Computed values

compound & method & remark & result \\
\hline
BH₂N(CH₃)₂* → N(CH₃)₂* + BH₂* on Mo(321) & harmonic transition-state theory on r2SCAN+rVV10//rev-vdW-DF2 & the same calculation in rev-vdW-DF2 missed its lab check on barriers & 200 °C forward rate constant, log10(k/s⁻¹) 4.4; 300 °C forward rate constant, log10(k/s⁻¹) 6.1; 400 °C forward rate constant, log10(k/s⁻¹) 7.2; lg(k_rev/s⁻¹) at 300 °C, site-normalised, unit coverages -1.5; log₁₀ of the surface reaction probability per collision from the gas phase at 300 °C 0.0 \\
the reaction CCO* → C2* + O* on Ru(10-11) & harmonic transition-state theory on optB88-vdW//rev-vdW-DF2 & the same calculation in rev-vdW-DF2 missed its lab check on barriers & 200 °C forward rate constant, log10(k/s⁻¹) -3.7; 300 °C forward rate constant, log10(k/s⁻¹) -0.9; 400 °C forward rate constant, log10(k/s⁻¹) 1.0; lg(k_rev/s⁻¹) at 300 °C, site-normalised, unit coverages -1.0 \\